{"formula": "ilmenite-type LiNbO3", "sg": "R-3, No. 148", "xc": "PET-OMat-S (machine-learned potential)", "bulk elastic modulus [GPa]": 79, "expt.": "LiNbO3 (R3c): bulk modulus 112 GPa"}
{"formula": "(0 0 1)-oriented monoclinic Cr2VTe4 surface", "sg": "C2/m, No. 12", "case": "film 18.4 angstroms in thickness", "xc": "GGA-PBE", "density of electronic states g(E) within roughly 0.2 eV on either side of the Fermi level [states/eV per atom]": 0.529, "spin polarisation of the electronic states near the Fermi level [%]": 80.68, "largest atomic spin magnetic moment [μB]": 3.489}
{"formula": "(1 0 0)-oriented monoclinic ordered Zr0.5Ti0.5Si surface", "sg": "P2_1/m, No. 11", "case": "film 5.1 angstroms in thickness", "xc": "r²SCAN", "work function φ [eV]": 3.72}
{"formula": "(11-20)-oriented rhombohedral ordered Ga0.5Al0.5P surface", "sg": "R3m, No. 160", "case": "film 5.8 angstroms in thickness", "xc": "PW91", "EA [eV]": 5.13}
{"formula": "(11-20)-oriented trigonal GaAlAsSb surface", "sg": "P3m1, No. 156", "case": "film 8.5 angstroms in thickness", "xc": "GGA-PBE", "mean nearest-neighbour distance [Å]": 2.518, "distance between the top and bottom atomic planes of the slab [Å]": 7.261, "shortest interatomic contact [Å]": 2.439}
{"formula": "monoclinic NbS2Cl2", "sg": "C2/m, No. 12", "case": "ultrathin sheet, 1-layer", "xc": "LDA", "E_vac − E_VBM [eV]": 5.84}
{"formula": "orthorhombic ordered Mg0.75Cd0.25F2", "sg": "Pmmm, No. 47", "case": "neutral fluorine vacancy defect (site 2 of 4), calculated in a cell of 36 atoms", "xc": "GGA-PBEsol", "average nearest-neighbor outward relaxation at the defect site [Å]": 0.251, "greatest distance moved by any host atom [Å]": 0.442}
{"formula": "MoRuN2", "sg": "P63/mmc", "xc": "r²SCAN", "density of electronic states g(E) within roughly 0.4 eV on either side of the Fermi level [states/eV per atom]": 0.729}